2H-WTe₂, 2D slab, thickness of 2 layers; rev-vdW-DF2; CBM depth below vacuum 3.85 eV
YAsSe (space group Pnma), (010)-oriented surface, thickness t = 7.7 Å; HSE06 hybrid DFT; CBM depth below vacuum 4.60 eV
Li₃SbNi₂O₆ (space group C2/m), neutral lithium-on-nickel antisite defect, 36-atom supercell; r2SCAN0; calculated ε(lowest unoccupied) − ε(highest occupied) 2.781 eV; total spin magnetic moment of the cell 9 μB; highest spin moment of any atom 1.766 μB
Ga₅AlNP₅ (space group Pm), neutral lithium in an interstitial position, pure-element reservoirs, 24-atom supercell; HSE06 hybrid DFT (remark: doubtful: it includes the strain energy of another functional's geometry); formation energy 0.29 eV
La₃Cu₄P₄O₂ (space group I4/mmm), neutral copper-on-phosphorus antisite defect (4-fold site), pure-element reservoirs, 26-atom supercell; r2SCAN meta-GGA; formation energy 2.03 eV
ordered Hf₀.₅Ti₀.₅As₀.₅P₀.₅ (space group P6̄m2); r2SCAN meta-GGA; DOS within ~0.4 eV of EF 0.339 states/eV per atom
WMo₂CrN₄ (space group P6̄m2), phosphorus-on-nitrogen substitution (next to 3 Mo and 3 W), 1 out of 16; r2SCAN+rVV10; DOS within ~0.4 eV of EF 0.542 states/eV per atom
CaCu₂GaGe (space group Imm2); DFT-LDA (remark: doubtful: it includes the strain energy of another functional's geometry); ΔEf -0.34 eV/atom
CaGa₂Al₂ (space group P4/nmm), (100)-oriented surface, thickness t = 8.6 Å; r2SCAN+rVV10 (remark: doubtful: it includes the strain energy of another functional's geometry); surface formation energy 0.98 J/m^2
ordered Ta₀.₅Nb₀.₅C (space group P4/nmm), (100)-oriented surface, thickness t = 4.7 Å; r2SCAN meta-GGA; ⟨dNN⟩ 2.167 Å; film thickness measured between the outermost atomic centers 3.191 Å; shortest interatomic contact 2.114 Å
Pd₃Ag₄ (space group Immm); HSEsol; DOS within ~0.2 eV of EF 0.230 states/eV per atom
pyrite-type SnN₂, (001)-oriented surface, thickness t = 10.2 Å; HSE06 hybrid DFT; surface formation energy 1.60 J/m^2
Zr2VN2 (space group C2/m); DFT-LDA (remark: doubtful: it includes the strain energy of another functional's geometry); ΔEf -1.88 eV/atom
FeF₃ (space group I4₁/amd), ruthenium-on-iron substitution, 1 out of 8; HSE06 hybrid DFT; calculated ε(lowest unoccupied) − ε(highest occupied) 2.060 eV; total spin magnetic moment of the cell 4 μB; highest spin moment of any atom 4.277 μB
MgLa2GeO6 (space group R-3); HSE03; calculated largest Eg near the Fermi energy 5.741 eV; calculated ε(lowest unoccupied) − ε(highest occupied) 5.741 eV
CoPdP (space group P4/nmm); r2SCAN+rVV10; cell volume per atom 12.3 A^3/atom
NiSbTe (space group P2₁3), (001)-oriented surface, thickness t = 9.4 Å; MACE-MPA-0 (machine-learned potential); surface formation energy 0.38 J/m^2
La₃Al₄Si₆ (space group P3̄m1), barium-on-lanthanum substitution (6-fold site), 1 out of 12; DFT (PBEsol); DOS within ~0.4 eV of EF 0.342 states/eV per atom
TiTa₂NbCo₈ (space group Cm), hafnium-on-tantalum substitution (next to 12 Co, 3 Ta and 1 Ti), 1 out of 6; r2SCAN meta-GGA; DOS within ~0.4 eV of EF 1.074 states/eV per atom; spin polarization P close to the Fermi level 1.57 %; highest spin moment of any atom 1.544 μB
Hf₂GaC (space group R3̄m), (112̄0)-oriented surface, thickness t = 6.5 Å; HSE06 hybrid DFT; work function Φ 3.26 eV
Zr₂Co₂Sn (space group P4/mbm); DFT (PBEsol) (remark: without LO-TO splitting); highest optical phonon frequency at Γ 237 cm⁻¹
ScNbO4 (space group C2/m), (110) surface, 7.4 Å film; r2SCAN+rVV10; surface formation energy 0.88 J/m^2
RaSr₂F₆ (space group I4/mmm); DFT (PBEsol); ΔEf -3.87 eV/atom
GaPOS₃ (space group P1), neutral phosphorus-on-gallium antisite defect, pure-element reservoirs, 36-atom supercell; r2SCAN meta-GGA; formation energy 3.28 eV